Simulation summary

crystal, space group, case, functional, remark, result
tungstenite (tungsten(IV) sulfide), P6₃/mmc, "complex of a vacant W site and a vacant W site, 2H phase, at the experimental lattice parameters, q = 0", r²SCAN, "such values missed their lab check, which had only other elements", "defect-induced change in the 2p binding energy of one sulfur atom 0.9 Å from the center of the defect (initial-state model, relative to the perfect crystal) 1.55 eV; defect-induced change in the 2p binding energy of one sulfur atom 1.8 Å from the center of the defect (initial-state model, relative to the perfect crystal) 0.67 eV; defect-induced change in the 4f binding energy of one tungsten atom 2.5 Å from the center of the defect (initial-state model, relative to the perfect crystal) 0.48 eV; defect-induced change in the 2p binding energy of one sulfur atom 2.8 Å from the center of the defect (initial-state model, relative to the perfect crystal) -0.77 eV; defect-induced change in the 2p binding energy of one sulfur atom 3.0 Å from the center of the defect (initial-state model, relative to the perfect crystal) -0.92 eV; defect-induced change in the 2p binding energy of one sulfur atom 3.3 Å from the center of the defect (initial-state model, relative to the perfect crystal) -0.41 eV"
molybdenite (moly disulfide), P6₃/mmc, "complex of S-site O and a vacant Mo site, 2H phase, at the experimental lattice parameters, q = -2", r²SCAN, "such values missed their lab check, which had only other elements", "initial-state ΔEB(S 2p), defective minus perfect crystal, for a single atom 3.3 Å from the defect centre (lower signed value of 2 site types there) -0.92 eV; S 2p BE(defective) − BE(pristine), initial state only, single atom, higher-valued of 2 kinds of site at 3.3 Å from the defect centre -0.84 eV; defect-induced change in the 2p binding energy of one sulfur atom 3.4 Å from the center of the defect (initial-state model, relative to the perfect crystal) -1.62 eV; initial-state ΔEB(Mo 3d), defective minus perfect crystal, for a single atom 3.4 Å from the defect centre (lower signed value of 2 site types there) -1.19 eV; Mo 3d BE(defective) − BE(pristine), initial state only, single atom, higher-valued of 2 kinds of site at 3.4 Å from the defect centre -0.73 eV; average change in sulfur 2p binding energy from its perfect-crystal value for 2 atoms 4.0 Å from the defect center (initial-state approximation) -0.79 eV"